DFT results

Formula & System & Method & Remark & Result \\
\hline
reaction Al(CH3CH(CH2)CH3)3* → Al(CH3CH(CH2)CH3)2* + CH3CH(CH2)CH3* on Al-terminated RuAl(100) precovered with 1.9 CH3CH(CH2)CH3 per nm² & supercell area of 1.61 nm² & harmonic transition-state theory on RPBE//rev-vdW-DF2 & may be too fast, as any rise to the separated fragments isn't counted; the reactant is unbound in this method, so this means little & log10(k$_{1}$/s⁻¹), forward step, T = 200 °C 7.1; log10(k$_{1}$/s⁻¹), forward step, T = 300 °C 8.2; log10(k$_{1}$/s⁻¹), forward step, T = 400 °C 9.0 \\
SiH$_{3}$N(CH$_{3}$)$_{2}$* → SiH$_{2}$N(CH$_{3}$)$_{2}$* + H* on Ru/Si-terminated RuSi(110) (CsCl-type) with 7.2 Cl per nm² already adsorbed & supercell area of 0.97 nm² & harmonic transition-state theory on RPBE//rev-vdW-DF2 & the surface itself rearranges; the layer rearranges into a higher form than its reference, and a lower one may exist; the barrier may be too high, as the path starts above the reactants' lowest state; may be too fast, as any rise to the separated fragments isn't counted; the reactant is unbound in this method, so this means little & log10(k$_{1}$/s⁻¹), forward step, T = 200 °C 7.7; log10(k$_{1}$/s⁻¹), forward step, T = 300 °C 8.7; log10(k$_{1}$/s⁻¹), forward step, T = 400 °C 9.4 \\
elementary step Hf(NH$_{2}$)I* → HfI* + NH$_{2}$* on HfN(100) with mixed Hf/N termination & - & harmonic transition-state theory on optB88-vdW//rev-vdW-DF2 & the same calculation in rev-vdW-DF2 missed its lab check on barriers & log10(k$_{1}$/s⁻¹), forward step, T = 200 °C -3.4; log10(k$_{1}$/s⁻¹), forward step, T = 300 °C -0.6; log10(k$_{1}$/s⁻¹), forward step, T = 400 °C 1.4; 300 °C reverse rate constant per site at unit coverages, log10(k/s⁻¹) 11.5 \\
the reaction Ru(C2H5)(Cp)* → Ru(C2H5)* + (Cp)* on Ru(10-11) & - & harmonic transition-state theory on r2SCAN+rVV10//rev-vdW-DF2 & the same calculation in rev-vdW-DF2 missed its lab check on barriers; an adsorbate's ring lies on the surface, and has nearly left its metal; the barrier may be too low, as DFT didn't follow the whole path & log10(k$_{1}$/s⁻¹), forward step, T = 200 °C 11.2; log10(k$_{1}$/s⁻¹), forward step, T = 300 °C 11.4; log10(k$_{1}$/s⁻¹), forward step, T = 400 °C 11.6 \\
the reaction Ni(CH2CHCH2)(Cp)* → Ni(CH2CCH2)(Cp)* + H* on Ni-terminated δ-Ni2Si(100) (axes b < a < c) precovered with 1.9 CH2CHCH2 per nm² & 1.05 nm² cell & harmonic transition-state theory on optB88-vdW//rev-vdW-DF2 & the same calculation in rev-vdW-DF2 missed its lab check on clean surfaces' barriers; the layer rearranges into a higher form than its reference, and a lower one may exist; an adsorbate's ring lies on the surface, and has nearly left its metal; close to its periodic image, so may depend on the cell's size; DFT didn't follow the whole path; may be too fast, as any rise to the separated fragments isn't counted & log10(k$_{1}$/s⁻¹), forward step, T = 200 °C 1.3; log10(k$_{1}$/s⁻¹), forward step, T = 300 °C 3.4; log10(k$_{1}$/s⁻¹), forward step, T = 400 °C 4.8 \\
the reaction Ni(CH2CHCH2)(Cp)* → Ni(Cp)* + CH2CHCH2* on Ni/Si-terminated NiSi(111) precovered with 2.6 H per nm² & 1.16 nm² cell & harmonic transition-state theory on optB88-vdW//rev-vdW-DF2 & the same calculation in rev-vdW-DF2 missed its lab check on clean surfaces' barriers; the layer rearranges into a higher form than its reference, and a lower one may exist; the barrier may be too high, as the path starts above the reactants' lowest state; may be too fast, as any rise to the separated fragments isn't counted & log10(k$_{1}$/s⁻¹), forward step, T = 200 °C 3.8; log10(k$_{1}$/s⁻¹), forward step, T = 300 °C 5.5; log10(k$_{1}$/s⁻¹), forward step, T = 400 °C 6.7 \\
reaction CpH* → (Cp)* + H* on Si-terminated HfSi(210) (axes b < c < a) & - & harmonic transition-state theory on optB88-vdW//rev-vdW-DF2 & the same calculation in rev-vdW-DF2 missed its lab check on barriers; the saddle is mainly another motion than the bond's breaking & log10(k$_{1}$/s⁻¹), forward step, T = 200 °C 9.5; log10(k$_{1}$/s⁻¹), forward step, T = 300 °C 10.2; log10(k$_{1}$/s⁻¹), forward step, T = 400 °C 10.7; 300 °C reverse rate constant per site at unit coverages, log10(k/s⁻¹) 2.9; log10 of the reaction probability per gas-surface collision at 300 °C 0.0 \\
reaction MoH2Cp2* → MoH2(cyclo[CCHCHCHCH])(Cp)* + H* on Si-terminated tetragonal MoSi2(112) precovered with 6.1 Cl per nm² & supercell area of 1.65 nm² & harmonic transition-state theory on RPBE//rev-vdW-DF2 & the surface itself rearranges; includes a transfer of charge that depends on the cell, and is probably overstated; the layer rearranges into a higher form than its reference, and a lower one may exist; the search may have missed a lower arrangement of the layer; may include a further rebuilding of the surface; may be too fast, as any rise to the separated fragments isn't counted & log10(k$_{1}$/s⁻¹), forward step, T = 200 °C -29.0; log10(k$_{1}$/s⁻¹), forward step, T = 300 °C -21.8; log10(k$_{1}$/s⁻¹), forward step, T = 400 °C -16.8 \\
reaction Ir(C2H4)2(acac)* → Ir(C2H4)2* + acac* on Ir(111) precovered with 5.0 C2H5 per nm² & 1.61 nm² cell, acac: acetylacetonate & harmonic transition-state theory on optB88-vdW//rev-vdW-DF2 & the same calculation in rev-vdW-DF2 missed its lab check on clean surfaces' barriers; the barrier may be too high, as the path starts above the reactants' lowest state; DFT didn't follow the whole path; may be too fast, as any rise to the separated fragments isn't counted & log10(k$_{1}$/s⁻¹), forward step, T = 200 °C -20.3; log10(k$_{1}$/s⁻¹), forward step, T = 300 °C -14.8; log10(k$_{1}$/s⁻¹), forward step, T = 400 °C -10.9; log10 of the unblocked reaction probability per gas-surface encounter at 300 °C (no blocking by the layer) -24.2 \\
SiH$_{2}$OH(a) → SiH$_{2}$(a) + OH(a) at the Si-terminated Mo$_{5}$Si$_{3}$(110) surface & - & harmonic transition-state theory on rev-vdW-DF2 & this method missed its lab check on barriers & log10(k$_{1}$/s⁻¹), forward step, T = 200 °C 3.9; log10(k$_{1}$/s⁻¹), forward step, T = 300 °C 5.5; log10(k$_{1}$/s⁻¹), forward step, T = 400 °C 6.6; 300 °C reverse rate constant per site at unit coverages, log10(k/s⁻¹) 8.6 \\
CH$_{3}$OH* dissociation into CH$_{3}$* and OH* on I-precovered Mo(110) (6.2 I/nm²) & supercell area of 1.12 nm² & harmonic transition-state theory on rev-vdW-DF2 & this method missed its lab check on clean surfaces' barriers; only an estimate, as no saddle converged & log10(k$_{1}$/s⁻¹), forward step, T = 200 °C 3.3; log10(k$_{1}$/s⁻¹), forward step, T = 300 °C 5.2; log10(k$_{1}$/s⁻¹), forward step, T = 400 °C 6.5; 300 °C reverse rate constant per site at unit coverages, log10(k/s⁻¹) -6.1; log10 of the unblocked reaction probability per gas-surface encounter at 300 °C (no blocking by the layer) -7.5 \\
reaction Co(Me-amd)2* → Co(CH3NC(CH2)NCH3)(Me-amd)* + H* on Si-terminated CoSi2(111) precovered with 5.4 CH3 per nm² & 1.49 nm² cell, Me-amd: N,N'-dimethylacetamidinate & harmonic transition-state theory on rev-vdW-DF2 & this method missed its lab check on clean surfaces' barriers; the surface itself rearranges; an adsorbed state may be short-lived; may be too fast, as any rise to the separated fragments isn't counted & log10(k$_{1}$/s⁻¹), forward step, T = 200 °C -0.5; log10(k$_{1}$/s⁻¹), forward step, T = 300 °C 1.7; log10(k$_{1}$/s⁻¹), forward step, T = 400 °C 3.3 \\
dissociation of adsorbed TiCl$_{4}$ into adsorbed TiCl$_{3}$ and Cl on the Si-terminated C54-TiSi$_{2}$(111) surface precovered with 8.8 CH$_{3}$/nm² & supercell area of 1.36 nm² & harmonic transition-state theory on RPBE//rev-vdW-DF2 & the surface itself rearranges; an adsorbed state may be short-lived; may include a further rebuilding of the surface; may be too fast, as any rise to the separated fragments isn't counted & log10(k$_{1}$/s⁻¹), forward step, T = 200 °C -14.5; log10(k$_{1}$/s⁻¹), forward step, T = 300 °C -9.8; log10(k$_{1}$/s⁻¹), forward step, T = 400 °C -6.5 \\
Rh(hfac)(CO)$_{2}$* → Rh(CF$_{3}$C(O)CC(CF$_{3}$)O)(CO)$_{2}$* + H* step on a rhodium(111) surface precovered with 7.6 oxygen atoms per nm² & 1.57 nm² cell, hfac: hexafluoroacetylacetonate & harmonic transition-state theory on optB88-vdW//rev-vdW-DF2 & the same calculation in rev-vdW-DF2 missed its lab check on clean surfaces' barriers; the layer rearranges into a higher form than its reference, and a lower one may exist; the layer has a lower arrangement that the search missed; the barrier may be too high, as the path starts above the reactants' lowest state; the surface itself rearranges; the search may have missed a lower arrangement of the layer; may be too fast, as any rise to the separated fragments isn't counted & log10(k$_{1}$/s⁻¹), forward step, T = 200 °C -13.5; log10(k$_{1}$/s⁻¹), forward step, T = 300 °C -9.0; log10(k$_{1}$/s⁻¹), forward step, T = 400 °C -5.8 \\
reaction Al(dmap)I2* → Al(dmap)I* + I* on Al/Ni-terminated NiAl(110) & dmap: 1-dimethylamino-2-propoxide & harmonic transition-state theory on optB88-vdW//rev-vdW-DF2 & the same calculation in rev-vdW-DF2 missed its lab check on barriers; a bond is so stretched that an adsorbate may be little more than its pieces; the barrier may be too low, as DFT didn't follow the whole path & log10(k$_{1}$/s⁻¹), forward step, T = 200 °C 12.3; log10(k$_{1}$/s⁻¹), forward step, T = 300 °C 12.3; log10(k$_{1}$/s⁻¹), forward step, T = 400 °C 12.3 \\
reaction Ti(CH3)2(Cp)* → Ti(CH3)2* + (Cp)* on N/Ti-terminated TiN(100) & - & harmonic transition-state theory on optB88-vdW//rev-vdW-DF2 & the same calculation in rev-vdW-DF2 missed its lab check on barriers; the saddle has no imaginary mode on a rigid slab & log10(k$_{1}$/s⁻¹), forward step, T = 200 °C -2.2; log10(k$_{1}$/s⁻¹), forward step, T = 300 °C 0.6; log10(k$_{1}$/s⁻¹), forward step, T = 400 °C 2.7; 300 °C reverse rate constant per site at unit coverages, log10(k/s⁻¹) 8.6 \\